First-principles data

Q: What does HSE06 on r²SCAN geometries give for an O atom (bonded to 2 In, 1 Ga and 1 Zn; 3.04 Å from the defect) at an O vacancy holding one H (charge -1; as H on metal; the missing O was bonded to 1 In, 1 Ga and 2 Zn; nearest metals Zn at 1.9 Å, Ga at 1.9 Å, In at 2.3 Å, Zn at 2.4 Å and Ga at 3.5 Å) in amorphous InGaZnO4 of low density (5.53 g/cm³) (remark: such values missed their lab check; a learned potential made the glass; it may ionize in a larger cell; metals trap two of the electrons, and in HSE06 such forms are almost never as stable as charge +1)?
A: The ¹⁷O quadrupole coupling constant (C_Q) is -3.95 MHz.